{"compound": "NaAg₂PoF", "space_group": "P4/mmm, No. 123", "method": "DFT-HSE06", "computed band gap [eV]": 0.0}
{"compound": "RbIn₂ClBr₂", "space_group": "I4/mmm, No. 139", "method": "DFT (LDA)", "volume [Å³/atom]": 32}
{"compound": "Na₄Ag₂Br₃Cl₃", "space_group": "Amm2, No. 38", "method": "DFT-PBEsol", "mean electronic relative permittivity": 3.680, "long-wavelength refractive index (mean over directions)": 1.918}
{"compound": "FeB-type HfSi", "space_group": "Pnma", "method": "DFT-PBEsol", "remark": "without LO-TO splitting", "highest zone-center phonon [cm-1]": 410}